a regular Sn-Al bond with added H near the interface of amorphous Al2O3 on SnO(001), 0.7 Å into the SnO from interface 1 / r²SCAN+rVV10 (remark: one site in one model; the passivant doesn't stay bonded at the defect; the defect moves or rebonds away from this site; not checked against measurements) / binding energy (positive if bound) relative to interstitial H 5.3 Å into the SnO (Fermi level at the VBM of SnO): 0.77 eV / binding energy (positive if bound) relative to interstitial H 5.3 Å into the SnO (Fermi level at mid-gap of SnO): 0.77 eV / binding energy (positive if bound) relative to interstitial H 5.3 Å into the SnO (Fermi level at the CBM of SnO): 0.77 eV